Formula & Symmetry & Case & Theory & Result \\
\hline
layered LiNiO2 & R-3m & +0.75% biaxial strain in the (0001) plane & DFT-PBEsol & average band velocity magnitude at E_F 1.576 10⁵ m/s; spin polarization near the Fermi level 99.88 %; largest local magnetic moment (spin contribution) 0.746 Bohr magnetons \\
Ga2AlSbAs2 & #156 & - & DFT-PBEsol & V/N 24.9 Å^3/atom \\
breithauptite (NiSb) & P63/mmc & - & DFT (LDA) & N(E) within ~0.2 eV of E_F 0.479 states/eV per atom; average band velocity magnitude at E_F 6.421 10⁵ m/s \\
mercury telluride & #154 & +2% biaxial (0001) strain at constant perpendicular cell length & DFT-PBE & average nearest-neighbor distance 2.726 angstrom; shortest Hg–X distance (X in the first shell) 2.726 angstrom; d_max from Hg to its first coordination shell 2.726 angstrom \\
WSbBr & #187 & - & PBE+D3(BJ) & V/N 21.4 Å^3/atom \\
NbTi3O8 & #21 & - & DFT-PBE & ΔE_f -2.94 eV/atom \\
ordered Hf0.5Ti0.5N & #123 & lattice fixed to that of HfZrN2 & DFT-PBEsol & N(E) within ~0.2 eV of E_F 0.466 states/eV per atom; average band velocity magnitude at E_F 6.634 10⁵ m/s; VRH shear modulus G 139.9 GPa; Young's modulus (Voigt–Reuss–Hill average) 334.3 GPa; C11 369.5 GPa; C12 96.53 GPa \\
lutetium hafnate pyrochlore & - & - & PBE0 & computed minimum direct band gap 4.903 eV \\